According to r2SCAN+rVV10, a surface Ir atom (bonded to 9 Ir, and to N of the adsorbate; 0.1 Å above the adsorbate-free surface's top heavy atom) beside reacted SiMe3(NHSiMe3) (split into C4H13NSi2 (on Ir) and 2 × CH3 (on Ir)) on adsorbate-free Ir(111) (coverage 0.98 × 10¹⁴ cm⁻²) (remark: other products may be lower) has a d_min(Ir–Ir) of 2.70 Å, a max. Ir-Ir bond distance of 2.78 Å and an Ir–N bond length to the adsorbate of 2.16 Å.